Computed values

With DFT (PBE), we obtain for orthorhombic Al2Au3Co3 (space group Fmmm) a N(E) within ~0.2 eV of EF of 0.840 states/eV per atom, a degree of spin polarisation around EF of -68.04 % and a highest spin magnetic moment among all atomic sites of 1.215 Bohr magnetons.
With r2SCAN+rVV10, we obtain for hexagonal MoWS2Te2 (space group P-6m2) a lowest zone-centre optic mode frequency (negative when imaginary) of 24.26 cm^-1.
With rev-vdW-DF2, we obtain for tetragonal Cu2Zn3O4Cl2 (space group I4/mmm) a formation energy of -0.80 eV per atom.
With LAK, we obtain for CoPdSi2 (space group P21) a theoretical band gap of 0.00 eV.
Calculations on an ultrathin sheet of ScGe2SbSe5 (under an in-plane biaxial strain of -1.5%) with GLLB-SC yield a theoretical band gap of 1.12 eV.
Calculations on tetragonal NaBr2F (space group P4/mmm) with GW (G0W0@PBE) yield a theoretical band gap of 2.53 eV.
Calculations on cubic SnAgCu2 (space group Fm-3m) (under biaxial strain of +2.25% in the (001) plane) with SCAN yield a N(E) within ~0.2 eV of EF of 0.215 states/eV per atom and a mean Fermi speed of 12.38 10⁵ m/s.
Calculations on defect chalcopyrite mercury gallium selenide with DFT (PBEsol) yield a harmonic average of the effective mass of holes over crystal directions of 0.213 m₀.
With DFT (PBE), we obtain for NaFeAs (space group P4/nmm) a volume of 18.2 Å3/atom.
With PBE+U, we obtain for monoclinic V4Li2O11 (space group C2/m) a volume of 11.8 Å3/atom.
With r2SCAN meta-GGA, we obtain for rhombohedral MnNi3Rb2F12 (space group R-3m) a theoretical Eg sampled on the k-grid (possibly larger than the full-zone gap, set to 0 when less than 0.1 eV) of 0.25 eV.
With DFT (PBEsol), we obtain for an ultrathin sheet of germanium monosulfide (at the lattice parameters of GeSe) an IP of 5.10 eV.
With MACE-MPA-0 (machine-learned potential), we obtain for Sc2Ag5Al (space group R-3m) (-2% uniaxial strain along [11-20]) a ΔE vs. the undeformed cell of 0.519 meV atom⁻¹ and a stress along the uniaxial loading direction (positive for tension) of -0.415 GPa.
Calculations on kappa-phase NiMo4Hf9 with DFT (PBE) yield a length of lattice vector a of 8.677 Å and a length of lattice vector c of 8.439 Å.
With PET-OMat-S (machine-learned potential), we obtain for tetragonal ordered Ge0.5Sn2.5N4 (space group I-4) a formation energy of 0.24 eV per atom.
Calculations on monoclinic Sb3B5As8 (space group Pm) with revTPSS (remark: doubtful: it includes the strain energy of another functional's geometry) yield a formation energy of 0.24 eV per atom.